With PET-OMAD-S (machine-learned potential), we obtain for Ga3In2S2 (R-3m) a lowest optical phonon frequency at Γ (imaginary shown as negative) of -81.30 cm^-1.